First-principles data

| crystal | space group | theory | E<sub>form</sub> [eV atom⁻¹] | experiment |
|---|---|---|---|---|
| LiFeSe2 | P63mc | DFT-PBEsol | -0.58 | - |
| zinc-blende ZnS | F-43m | TM | -0.78 | formation enthalpy = -206 kJ/mol (sphalerite, 298 K) |